Computed values

ωB97X-D3(BJ) gives the transition state of the gas-phase protolysis Ir(hfac)(CO)2 + HI → IrI(CO)2 + Hhfac (singlet path, step 2 of 2; Hhfac: hexafluoroacetylacetone (enol), hfac: hexafluoroacetylacetonate) a distance between the Ir and O atoms whose bond is broken in the reaction of 2.02 Å, a Mayer bond order of the reaction's scissile Ir–O bond of 0.50, a distance between the H and I atoms whose bond is broken in the reaction of 3.12 Å, a Mayer bond order of the reaction's scissile H–I bond of 0.05, an iridium–iodine distance for the bond that the reaction forms of 2.59 Å and an Ir–I Mayer BO (bond made in the reaction) of 0.83. ωB97X-D3(BJ) gives the transition state of the gas-phase ligand exchange Ir(acac)(cod) + AlI3 → Ir(cod)I + Al(acac)I2 (singlet path, step 1 of 2; acac: acetylacetonate, cod: 1,5-cyclooctadiene) a distance between the Ir and O atoms whose bond is broken in the reaction of 2.08 Å, a Mayer bond order of the reaction's scissile Ir–O bond of 0.61, a distance between the Al and I atoms whose bond is broken in the reaction of 2.59 Å, a Mayer bond order of the reaction's scissile Al–I bond of 0.78, an iridium–iodine distance for the bond that the reaction forms of 2.74 Å and an Ir–I Mayer BO (bond made in the reaction) of 0.51.